Simulation summary

At the rev-vdW-DF2//r2SCAN+rVV10 level, the reaction O-SiH2(NHtBu)* + N2O → O-SiH(NHtBu)(OH)* + N2 (oxidant's insertion; following O-H* + SiH2(NHtBu)2 → O-SiH2(NHtBu)* + tBuNH2; the grafted Si is bonded to one O of the surface) on α-cristobalite SiO2(101) with 4.9 single silanols per nm² (1.63 nm² cell) (remark: not checked against measurements) shows an E(pre-reaction complex) − E(surface) − E(gas-phase reactant) of -0.24 eV, an E_rxn (non-interacting reactants to non-interacting products) of -3.92 eV, a net energy change for adsorption plus surface reaction, starting from separated reactants and excluding product desorption of -4.05 eV and a gaseous product desorption energy of 0.14 eV.

According to HSE06-D3(BJ)//r2SCAN+rVV10, the reaction Ge-H* + SiH3(NiPr2) → Ge-SiH3* + HNiPr2 (ligand exchange on a hydrogen-ended surface) on Ge(111) surface with every top-layer Ge atom singly H-terminated (1.25 nm² cell) (remark: not checked against measurements) has an adsorption energy before reaction, E(adsorbed) − E(separated) of -0.58 eV, a reaction energy with both reactants and products at infinite separation of -0.32 eV, an E_rxn with the gaseous product still adsorbed, relative to the separated reactants of -0.55 eV and a product desorption energy of 0.23 eV.